Computed values

Calculations on Al substituting for Zn (AlZn) in Zn₃SeS₂ (space group No. 9) (4a (0, 0.08, 0)) with r2SCAN with HSE06 band edges yield a trap level Et − Ev (1+/0) of 2.95 eV and a trap depth Ec − Et (1+/0) of 0.03 eV.

Calculations on a vacant Se site (VSe) in AgGaSeS (space group No. 24) with HSE06 hybrid DFT yield a trap level Et − Ev (2+/0) of 0.78 eV, a trap depth Ec − Et (2+/0) of 1.09 eV, a trap level Et − Ev (0/1-) of 1.51 eV, a trap depth Ec − Et (0/1-) of 0.35 eV, a trap level Et − Ev (1-/2-) of 1.82 eV and a trap depth Ec − Et (1-/2-) of 0.04 eV.

Calculations on a vacant La site (VLa) in La₂YRhO₆ (space group No. 14) with r2SCAN with HSE06 band edges (remark: further charges may be stable) yield a trap level Et − Ev (2-/3-) of 1.26 eV and a trap depth Ec − Et (2-/3-) of 2.37 eV.

With DD-RSH-CAM, we obtain for Si substituting for Al (SiAl) in chalcopyrite GaAlP₂ a trap level Et − Ev (1+/0) of 2.36 eV and a trap depth Ec − Et (1+/0) of 0.05 eV.

Calculations on N substituting for Te (NTe) in Cu₂Al₂TeS₃ (space group No. 5) with r2SCAN with HSE06 band edges (remark: further charges may be stable) yield a trap level Et − Ev (0/1-) of 0.53 eV and a trap depth Ec − Et (0/1-) of 1.85 eV.

With DD-RSH-CAM, we obtain for antisite Cu on the Ta sublattice (CuTa) in Rb₂CuTaSe₄ (space group No. 70) a trap level Et − Ev (1+/0) of 1.13 eV, a trap depth Ec − Et (1+/0) of 2.70 eV, a trap level Et − Ev (0/2-) of 2.15 eV, a trap depth Ec − Et (0/2-) of 1.69 eV, a trap level Et − Ev (2-/3-) of 3.05 eV and a trap depth Ec − Et (2-/3-) of 0.78 eV.

Calculations on W on Sb's site in LaPdSbO6 (space group P312) with HSE06 hybrid DFT yield a trap level Et − Ev (1+/0) of 2.37 eV, a trap depth Ec − Et (1+/0) of 1.18 eV, a trap level Et − Ev (0/1-) of 2.98 eV and a trap depth Ec − Et (0/1-) of 0.57 eV.

With r2SCAN+rVV10 with HSE06 band edges, we obtain for K substituting for Ba (KBa) in BaYCuTe₃ (space group No. 63) a trap level Et − Ev (0/1-) of 0.02 eV and a trap depth Ec − Et (0/1-) of 1.14 eV.

With r2SCAN meta-GGA, we obtain for C on N's site next to a vacancy of N in wurtzite AlN (space group P63mc) a trap level Et − Ev (3+/2+) of -0.33 eV, a trap level Et − Ev (2+/1+) of 0.77 eV, a trap level Et − Ev (1+/0) of 1.00 eV, a trap level Et − Ev (0/1-) of 4.06 eV and a trap level Et − Ev (1-/2-) of 4.70 eV.

With r2SCAN+rVV10 with HSE06 band edges, we obtain for a vacant Y site (VY) in yttrium(III) selenide (Y₂Se₃) (space group No. 70) (Wyckoff position 16g (0.12, 0.12, 0.38)) (remark: further charges may be stable) a trap level Et − Ev (1+/1-) of 0.70 eV, a trap depth Ec − Et (1+/1-) of 1.38 eV, a trap level Et − Ev (2-/3-) of 1.06 eV and a trap depth Ec − Et (2-/3-) of 1.02 eV.

Calculations on antisite Al on the N sublattice (AlN) in ScAl₃N₄ (space group No. 8) (2a (0.3, 0, 0.29)) with DD-RSH-CAM (remark: further charges may be stable) yield a trap level Et − Ev (4+/0) of 3.44 eV, a trap depth Ec − Et (4+/0) of 2.20 eV, a trap level Et − Ev (0/1-) of 3.90 eV, a trap depth Ec − Et (0/1-) of 1.74 eV, a trap level Et − Ev (1-/2-) of 4.50 eV and a trap depth Ec − Et (1-/2-) of 1.14 eV.

With HSE06 hybrid DFT, we obtain for Mg substituting for Al (MgAl) in CuHg₂AlTe₄ (space group No. 31) a trap level Et − Ev (0/1-) of 0.03 eV and a trap depth Ec − Et (0/1-) of 0.98 eV.

Calculations on Sb on Ge's site in BaAl2Ge2O8 (space group C2/c) (site 8f at 0.08 0.37 0.52) with HSE06 hybrid DFT yield a trap level Et − Ev (1+/0) of 3.80 eV, a trap depth Ec − Et (1+/0) of 2.12 eV, a trap level Et − Ev (0/1-) of 4.18 eV and a trap depth Ec − Et (0/1-) of 1.74 eV.

With HSE06 hybrid DFT, we obtain for the vacancy–H complex (Va_Zr–Hᵢ) in HZO (HfZrO₄) (space group No. 7) (ordered alloy) (remark: the host may rearrange around v_Zr–H_i(0)) a trap level Et − Ev (0/1-) of 1.59 eV and a trap depth Ec − Et (0/1-) of 4.00 eV.

Calculations on Se on As's site in CaGa2As2 (space group R-3m) with HSE06 hybrid DFT yield a trap level Et − Ev (1+/0) of 0.39 eV and a trap depth Ec − Et (1+/0) of 0.01 eV.

With DD-RSH-CAM, we obtain for P substituting for Si (PSi) in La₄SiO₈ (space group No. 62) a trap level Et − Ev (1+/1-) of 5.62 eV and a trap depth Ec − Et (1+/1-) of 1.44 eV.